Calculated properties

## amorphous InGaZnO4 of low density (5.53 g/cm³), Ga atom (bonded to 4 O; to 5 O without the defect; 3.08 Å from the defect) at an O vacancy holding one H (charge -1; as H on metal; the missing O was bonded to 2 In and 1 Ga; nearest metals In at 1.4 Å, In at 2.1 Å, Ga at 2.7 Å, Ga at 3.2 Å and Zn at 3.2 Å)
r2SCAN results
remark: such values missed their lab check; a learned potential made the glass; it may ionize in a larger cell; metals trap two of the electrons, and in HSE06 such forms are almost never as stable as charge +1
C_Q(⁷¹Ga): 13.8 MHz
electric field gradient asymmetry parameter: 0.83

## amorphous mixed oxide of indium, gallium and zinc in the atomic proportions 2:1:1, O atom (bonded to 2 In and 1 Zn at 1.98 to 2.09 Å), defect-free, quenched sample 2
LAK on r²SCAN geometries results
remark: such values missed their lab check; a learned potential made the glass
electric quadrupole coupling constant C_Q of the O-17 nucleus: 3.56 MHz

## 4H-silicon carbide, N_C center, 4H polytype, charge +1, on the C site with 4 Si at 1.88 to 1.90 Å
r2SCAN results
mean QTAIM charge q(Si) of 4 atoms 1.9 Å from the centre of the defect: 2.77 e
mean QTAIM charge q(C) of 11 atoms 3.1 Å from the centre of the defect: -2.73 e

## zinc-blende gallium arsenide, K_Ga center
r²SCAN with HSE06 band edges results
remark: spin-orbit coupling matters here, and is left out
ε(−/2−) − E_v: 0.78 eV
E_c − ε(−/2−): 0.58 eV

## MgCp2 adsorbed on amorphous HfO2 with 6.7 OH per nm², coverage 0.84 per nm², intact
r²SCAN+rVV10 results
remark: partly dissociated, with a bond stretched by over 18%; one small patch, and a learned potential made the glass
net Bader charge of the adsorbate: 0.12 e
adsorption-induced change in vacuum level, ΔE_vac: 0.95 eV

## splitting of the silicon–bromine bond of Si(SiH3)3–Br (a cluster mimicking silicon etched with a halogen) by HF2⁻ in water, 3 further explicit waters, etchant at 1 mol/L, associative path
DLPNO-CCSD(T)/CBS//B3LYP-D4 plus ωB97M-V/SMD solvation results
remark: this method missed its lab check; rough, as its top isn't a saddle
overall free-energy barrier ΔG‡ (25 °C, largest climb from the reactants or any earlier minimum): 42.6 kJ/mol
log10 k (Eyring, per bond, k in s⁻¹, 25 °C, 1 M etchant): 5.3

## bare Cu(111), reaction Hf(NMe2)4 → C8H23HfN4* + H* (by C-H scission; Hf(NMe2)4 = tetrakis(dimethylamido)hafnium) at a full inhibitor layer of pyridine (bound by pyridine → C5H4N* + ½ H2; 4.7 per nm²), 1.48 nm² cell, gas at 10 Pa
transition-state theory on r²SCAN+rVV10 results
remark: not checked against measurements; a product has no bond to the surface, and might desorb; the inhibitors move aside, over an unknown barrier; with estimated vibrations
log10(k_rev/s⁻¹) at 250 °C: 7.5

## cassiterite (tin dioxide), W_Sn center, charge +2, no free-carrier scattering, averaged over directions
HSE06 (partly with r²SCAN force constants) + T-matrix and Boltzmann transport results
remark: the same calculation in r2SCAN missed its lab check on dopants that give free carriers; the defect's scattering is probably a little low; the change in the bonds probably reaches beyond the atoms calculated
lattice thermal conductivity at 300 K for a defect concentration of 1 × 10¹⁷ cm⁻³: 47.7 W/mK
phononic thermal conductivity at 300 K with 1 × 10¹⁸ defects per cubic centimeter: 47.4 W/mK
phonon thermal conductivity at 300 K and a defect density of 1 × 10¹⁹ cm⁻³: 44.9 W/mK
phononic thermal conductivity at 300 K with 1 × 10²⁰ defects per cubic centimeter: 32.8 W/mK
lattice thermal conductivity (LTC) with 1 × 10^21 defects/cm^3 at T = 300 K: 15.0 W/mK

## O vacancy with added H and F near the interface of amorphous Al2O3 on amorphous InGaZn4O7, 0.1 Å into the amorphous Al2O3 from interface 1
HSE06 results
remark: one site in one model; shallow levels aren't counted
thermodynamically stable charge state for all Fermi levels in the gap of amorphous InGaZn4O7: 2 e

## wurtzite aluminum nitride (space group P6_3mc), P_N center, neutral, 1e20 defects/cm³, averaged over directions
HSE06 (partly with r²SCAN force constants) + T-matrix and Boltzmann transport results
remark: the same calculation in r2SCAN missed its lab check
lattice thermal conductivity at 300 K with defect scattering from the mass difference only: 290 W/mK
lattice thermal conductivity at 300 K with defect scattering from force-constant changes only: 208 W/mK

## gas-phase dissociation Sb(OEt) → Sb + OEt
ωB97M-V//ωB97X-D3(BJ) results
remark: not checked against measurements; a structure keeps a stray imaginary mode
bond dissociation energy at 0 K: 2.45 eV

## bare W(110) surface, reaction HfCl4 → HfCl3* + Cl* (dissociative adsorption), 1.13 nm² cell
rev-vdW-DF2//r²SCAN+rVV10 results
remark: not checked against measurements
E_ads of the unreacted molecule (negative = bound): -2.74 eV
energy of the product relative to the separated reactants: -2.63 eV
energy of the product at the best site found, relative to the separated reactants: -2.79 eV